harmonic transition-state theory on rev-vdW-DF2 run on reaction cyclo[CH(SiCl3)CHCHCHCH]* → cyclo[CH(SiCl2)CHCHCHCH]* + Cl* on Si-terminated C49-TiSi2(021) (axes a < c < b) (remark: this method missed its lab check on barriers; DFT didn't follow the whole path) finished: log10 of the forward rate constant in s⁻¹ at 200 °C = 4.3, log10 of the forward rate constant in s⁻¹ at 300 °C = 5.4, log10 of the forward rate constant in s⁻¹ at 400 °C = 6.2, log10 of the backward rate constant in site⁻¹ s⁻¹ at 300 °C and unit coverages = -1.9, log10 of the reaction probability per incident gas molecule at 300 °C = -3.6
r²SCAN + Boltzmann transport run on O-covered fcc Cu(111), 4.5 O atoms nm⁻², random deposition followed by annealing, mean over 2 configurations, 89 Å² surface unit cell (remark: this method missed its lab check) finished: degree of diffuse electron scattering, 1 - p (0 when purely specular) = 0.753, one surface's contribution to (ρ − ρ_0)d in a thick film = 8.78 μΩ cm nm
DFT-LDA run on Ca-V codoped zincblende AlN with 4.17% and 2.08% of the cations replaced, respectively, fully relaxed Al45Ca2VN48 supercell, one special quasi-random structure (remark: not checked against measurements) finished: a-axis length = 4.378 Å
r²SCAN+rVV10 run on monoclinic HfO2(-111) ALD starting surface with 2.3 terminal hydroxyls and 2.3 bridging hydroxyls (OH) per nm², reaction O-H* + Si(OEt)4 → O-Si(OEt)3* + EtOH (first ligand exchange), in-plane supercell area 1.31 nm² (remark: not checked against measurements) finished: ΔE_ads before reaction (negative if bound) = -2.61 eV, E(separated products) − E(separated reactants) = -1.67 eV, ΔE_rxn from the separated reactants to the separated products, at the most favourable site found = -2.29 eV, product-complex energy relative to the separated reactants (products adsorbed, not yet desorbed) = -2.57 eV, desorption energy of the gaseous product = 0.91 eV
ωB97M-V//ωB97X-D3(BJ) run on gas-phase dissociation Al(OiPr)⁺ → Al⁺ + OiPr (remark: not checked against measurements) finished: dissociation energy D_0 = 2.14 eV
ωB97X-D3(BJ) run on gaseous SiHClI2, name: chlorodiiodosilane finished: ZPE correction = 0.348 eV, lowest harmonic frequency = 84 cm-1, maximum harmonic wavenumber ν̃_max = 2313 cm-1
PBE0-D3(BJ)//ωB97X-D3(BJ) run on gaseous Fe(dmbd), name: (2,3-dimethylbutadiene)iron (remark: not checked against measurements; a ground state's spin is unsure; the ion may have a lower form) finished: adiabatic electron affinity (EA_a) = 0.53 eV, vertical detachment energy of the anion = 0.87 eV
GGA-PBEsol run on Ni (space group Fm-3m), (110)[1-10] shear loading, all other σ_ij = 0 (remark: not checked against measurements) finished: γ_eng at τ_peak = 17.5 %